compound  space group  case  functional  remark  substitution energy [eV]
V2O3F3  P1  tungsten substitutional on vanadium (site 1 of 4), 1 of 12 replaced  r²SCAN  -  0.6
Zr2S3Se  C2/m  Te substituting for Se, 1 in 6  HSE06+D3(BJ)  -  0.9
tetradymite-type Bi2Te2Se  R-3m  Zr substituting for Bi, 1 in 14  SG4  doubtful: it includes the strain energy of another functional's geometry  -1.5
Ca2MgZn3  P63/mmc  cadmium substitutional on magnesium, 1 of 6 replaced  rev-vdW-DF2  doubtful: it includes the strain energy of another functional's geometry  -0.3
LiNbO2  P63/mmc  calcium substitutional on niobium, 1 of 8 replaced  MACE-MPA-0 (machine-learned potential)  -  0.4
Ca2Al2O5  Ima2  zirconium substitutional on calcium, 1 of 8 replaced  r²SCAN  -  3.4
Mg2AgF5  Cmcm  bromine substitutional on fluorine (site 3 of 3), 1 of 30 replaced  LDA  doubtful: it includes the strain energy of another functional's geometry  2.9
La2Ni2GeSi  P4mm  copper substitutional on silicon, 1 of 4 replaced  PET-MAD-S 1.6 (machine-learned potential)  -  1.6